Simulation summary

Task: estimate the r2SCAN+SOC result for VTiC2 (P63/mmc).
Answer: magnetocrystalline anisotropy energy per unit volume -0.030 MJ/m³ and magnetocrystalline anisotropy (MCA) -0.0071 meV per magnetic atom

Task: estimate the r2SCAN+SOC result for NiPd2Pt5 (I4/mmm).
Answer: magnetocrystalline anisotropy energy per unit volume 1.51 MJ/m³, magnetocrystalline anisotropy (MCA) 1.1 meV per magnetic atom, anisotropy field 17 T, hardness parameter κ 6.01 and theoretical (BH)_max 10 kJ/m³